{"compound": "Ag₅Cl₅Hg₄P₈", "space_group": "C2/m", "method": "r²SCAN", "4d orbital population per Ag atom (occupied states)": 9.8, "mean energy of the filled silver 4d states measured from the valence band edge [eV]": -3.17, "5d orbital population per Hg atom (occupied states)": 9.9, "mean energy of the filled mercury 5d states measured from the valence band edge [eV]": -6.81, "3p orbital population per P atom (occupied states)": 3.6, "3p orbital population per Cl atom (occupied states)": 5.7}